1. bare Si(100) in the p(2×2) buckled-dimer reconstruction, Cl atom (in ClMoO2; bonded to Mo) of the adsorbed product of the step MoO2Cl2 → MoO2Cl* + Cl*, adsorbate coverage of 0.85 per nm²: PBEsol ΔSCF on r2SCAN+rVV10 geometries (remark: not checked against measurements; the product may have lower forms; less sure, as electrons probably drifted into a level that the hole pulls down) core-level Cl 2p3/2 binding-energy shift (relative to Cl bonded to Mo in gaseous MoO2Cl2) -2.78 eV
2. elementary step Ta(NH)I4* → Ta(NH)I3* + I* on the N-terminated (10-11) surface of ε-phase TaN: r2SCAN+rVV10//rev-vdW-DF2 (remark: the same calculation in rev-vdW-DF2 missed its lab check; a reactant or product has no intact minimum) activation barrier from the adsorbed reactant 0.05 eV
3. gaseous Ti(OiPr)3⁻, singlet, anion of: triisopropoxotitanium: ωB97X-D3(BJ) Hirshfeld charge on the Ti atom 0.14 e, least positive Hirshfeld charge on one isopropoxo ligand -0.38 e, most positive Hirshfeld charge on one isopropoxo ligand -0.37 e
4. an N dangling bond (backed by three Ga) with O in place of the N near the interface of Al2O3 on GaN(0001), 1.2 Å into the GaN from interface 2, the N face, (000-1), of GaN against Al2O3: hybrid DFT (HSE06) (remark: one site in one model; not checked against measurements) passivation reaction energy (negative if exothermic) exchanging atoms with O2 molecules and N2 molecules (Fermi level at mid-gap of GaN) -4.12 eV
5. Al [Fm-3m, No. 225], lithium on an aluminum site at a coherent twin boundary (CTB) on (111): r2SCAN (VASP) (remark: not checked against measurements) segregation energy (on the site nearest the fault plane, negative if bound) 0.030 eV, segregation energy (on the lowest site near the fault, negative if bound) -0.029 eV
6. amorphous Ga2O3, O atom (neighbours Ga at 1.81 Å (which has 5 O), Ga at 1.90 Å (6 O), Ga at 2.23 Å (5 O)), defect-free quenched configuration #3, spectral broadening 1 eV, measured ZnO peak used as the energy calibration standard: r2SCAN with half a core hole (remark: such values missed their lab check; a learned potential made the glass) onset of the O K-edge absorption (where the cross-section reaches 0.25 Mb) 532.26 eV, centroid of the O K-edge absorption (over 528 to 548 eV) 539.29 eV, peak energy of the O K-edge absorption (1st of 4 peaks) 534.0 eV, peak energy of the O K-edge absorption (2nd of 4 peaks) 537.1 eV, peak energy of the O K-edge absorption (3rd of 4 peaks) 540.0 eV, peak energy of the O K-edge absorption (4th of 4 peaks) 542.2 eV
7. thermally driven atomic layer deposition of RhSi on RhSi(011) (MnP prototype, b < a < c, Si termination) with the [RhCl(CO)2]2 half-cycle followed by the SiH2Cl2 half-cycle, doses: 10 Pa for 2 s then 100 Pa for 10 s, with 5 s purges: a mean-field microkinetic model on rev-vdW-DF2 (worse than guessing on published processes) (remark: this model missed its lab check; growth from the precursor alone may be false; the model has no sink for the precursor's carbon, so any that stays limits growth; some by-products' volatility is assumed; saturation is unsure, as dense layers rebuild the surface; self-limited growth; the amount may depend on the film's assumed reach) net Rh growth per cycle (300 °C) 12 atoms/nm², net Si growth per cycle (300 °C) 12 atoms/nm²
8. hydroxylated monoclinic HfO2(-111) surface (2.3 terminal OH/nm², 2.3 bridging OH/nm²), surface Hf atom (bonded to 6 O, and to N of the adsorbate; 1.8 Å below the adsorbate-free surface's top heavy atom; one of 2 alike) beside reacted Sn(NMe2)4 (turned into C8H25N4Sn (with H from the slab, on Hf and O)), adsorbate coverage of 0.76 per nm²: HSE06 ΔSCF on r2SCAN+rVV10 geometries (remark: its lab check passed, but had no case like this; its calibration, in a metal, may not carry over; other products may be lower; less sure for a transition metal in a compound) core-level Hf 4f7/2 binding energy (from the vacuum level of the adsorbate-free surface, calibrated to one measured line) 21.48 eV
9. amorphous In2O3, In atom (with a share of the trapped electrons; neighbours O at 2.14, 2.22, 2.23, 2.25 and 2.32 Å; nearest metal In at 2.94 Å; 2.48 Å from the defect) at interstitial H (charge -1; as a hydroxyl; nearest metals In at 2.5 Å, In at 2.5 Å, In at 2.6 Å, In at 2.8 Å and In at 2.8 Å): r2SCAN ΔSCF (remark: not checked against measurements; a learned potential made the glass; it may ionize in a larger cell; metals trap two of the electrons, and in HSE06 such forms are almost never as stable as charge +1; includes a lasting rearrangement of the glass; without the cell's charged background, about 0.2 eV higher per unit of positive charge) core-level In 3d binding-energy shift (relative to its element's mean in the defect-free film) -0.62 eV
10. the reaction SiCl3N(C(CH3)(NCH3))(CH3)* → Me-amd* + SiCl3* on Si-terminated CoSi2(111), Me-amd: N,N'-dimethylacetamidinate: optB88-vdW//rev-vdW-DF2 (remark: the same calculation in rev-vdW-DF2 missed its lab check; only an estimate, as no saddle converged) energy of the transition state relative to the gas-phase reactant 0.07 eV
11. HfI4 adsorbate on the clean (0001) surface of ruthenium, non-dissociative adsorption, θ = 0.99 nm⁻²: r2SCAN+rVV10 (remark: partly dissociated, with a bond stretched by over 18%) shortest bond from adsorbate I to surface Ru 2.74 Å, shortest bond from adsorbate Hf to surface Ru 2.43 Å, largest change in Hf-I bond length on adsorption 0.512 Å
12. second transition state in the aqueous cleavage of the Si-Si bond of Si(OH)3-SiH3 (a cluster model of silicon) by water (helped by ethylenediamine), 3 further explicit waters, etchant at 1 mol/L, associative path; at this point: Si-Si breaks: ωB97M-V/SMD//B3LYP-D4 Si-Si Wiberg bond order (bond to the leaving group) 0.40, intrinsic atomic orbital charge on the central Si 1.78 e, intrinsic atomic orbital charge on the leaving Si -0.17 e
13. dicobalt hexacarbonyl tert-butylacetylene adsorbed on bare amorphous InGaZnO4, non-dissociative adsorption, θ = 0.86 nm⁻²: HSE06-D3//r2SCAN+rVV10 (remark: not checked against measurements; one small patch, and a learned potential made the glass) adsorption energy (negative if bound) -1.47 eV
14. phosphosilicate glass with one P to eight Si (modelled as Si32P4O74), reaction Si-O + H2 → Si-H + H-O of one molecule with one Si-O bond, at one 1.63 Å bond picked as typical, with the attacked Si bonded to 4 O, and the leaving O to 2 Si at an angle of 130° to the bond: PBE0-D3(BJ) on r2SCAN+rVV10 geometries (remark: not checked against measurements; the glass is a bond-switching model) energy of the molecule beside the bond before it reacts (relative to the free gas and the empty glass) -0.14 eV
15. In-Ga-Zn oxide (amorphous, 1:3:6 metal atomic ratio), In atom (bonded to 4 O; to 5 O without the defect; 2.84 Å from the defect) at an O vacancy holding one H (charge +1; as H on metal; the missing O was bonded to 1 In, 1 Ga and 2 Zn; nearest metals Ga at 1.9 Å, Zn at 2.0 Å, Zn at 2.4 Å, In at 2.8 Å and Zn at 3.6 Å): DFT (r2SCAN) (remark: such values missed their lab check, which had only other elements; a learned potential made the glass) quadrupole coupling C_Q of ¹¹⁵In 285 MHz, field-gradient asymmetry η 0.26
16. In-Ga-Zn oxide (amorphous, 2:1:1 metal atomic ratio), O atom (bonded to 3 In and 1 Zn; 2.73 Å from the defect) at interstitial H (charge -1; as a hydroxyl; nearest metals In at 2.5 Å, Zn at 2.5 Å, In at 2.6 Å, In at 2.6 Å and Zn at 2.7 Å): LAK on r2SCAN geometries (remark: such values missed their lab check; a learned potential made the glass; metals trap two of the electrons, and in HSE06 such forms are almost never as stable as charge +1) quadrupole coupling C_Q of ¹⁷O 2.15 MHz
17. Cu2O(100) with a bridging OH density of 5.6 nm⁻², as a model of the native oxide on Cu, reaction C3H9OSi* + H2 → C3H10OSi + H* at a full inhibitor layer of (dimethylamino)trimethylsilane (bound by SiMe3(NMe2) + H* → SiC3H9* + C2H7N; 2.8 per nm²), slab cell with a surface area of 1.43 nm²: r2SCAN+rVV10 length of the new H-Cu bond in the product 1.57 Å
18. the gas-phase reaction RuCl4 → RuCl3 + Cl: PBE0-D3(BJ) (remark: not checked against measurements; a ground state's spin is unsure) reaction enthalpy at 298 K 237.4 kJ/mol, reaction entropy at 298 K and 1 bar 156 J/(mol K)
19. gaseous PH(CF3), name: hydrido(trifluoromethyl)phosphorus: ωB97M-V//ωB97X-D3(BJ) (remark: not checked against measurements) vertical ionization energy 10.19 eV, adiabatic ionization energy (the cation is rearranged) 8.24 eV, vertical electron affinity 1.92 eV, adiabatic electron affinity 2.09 eV, anion vertical detachment energy 2.21 eV
20. 4H-SiC [P63mc], B on C's site next to B on C's site, in its lowest form at each charge: DFT (r2SCAN) (remark: not checked against measurements) relaxation volume (charge 0) 9.0 Å³, slope of the formation energy with tensile biaxial strain in the (001) plane (charge 0) -132 meV/%, slope of the formation energy with tensile strain under uniaxial stress along [100] (charge 0, minimum over orientations) -131 meV/%, slope of the formation energy with tensile strain under uniaxial stress along [100] (charge 0, maximum over orientations) 104 meV/%
21. Si-terminated hexagonal MoSi2(10-11) with one Mo atom 4.6 Å below the surface replaced by O, off-site relaxation of O: BEEF-vdW on rescaled rev-vdW-DF2 geometries (remark: the same calculation in rev-vdW-DF2 missed its lab check on pure metals) substitution energy (O taken from gaseous H2O minus H2, Mo returned to solid Mo) 3.45 eV
22. Co at the coincidence-site-lattice interface Ru(0001)/β-Si3N4(0001), 1.58 nm² of interface per solute atom, surface cell ratio 25:3, relative rotation 30°, residual Si3N4 strain 2.6% / 2.6%: DFT-PBEsol (remark: the same calculation in r2SCAN missed its lab check; an idealized interface, with no sites tried inside the Si3N4; includes a transfer of charge that parted faces wouldn't have) Rice-Wang change in the work of separation per solute atom (negative if embrittling) (solute on the Si3N4 fracture surface) 1.50 eV
23. gaseous TiF(OH), name: fluoro(hydroxo)titanium: ωB97M-V//ωB97X-D3(BJ) change in the cation's energy on relaxing from the neutral's geometry -0.21 eV, change in the anion's energy on relaxing from the neutral's geometry -0.05 eV
24. alpha-quartz SiO2, carbon dopant on a silicon site neighboring an oxygen vacancy, charge -2, C1 symmetry, local vibrational mode: the only one, mostly of atoms other than the defect's C, in a phonon gap: PBEsol at r2SCAN's lattice (remark: its lab check passed, but had no case like this; the structure may be metastable in r2SCAN) harmonic wavenumber 942 cm-1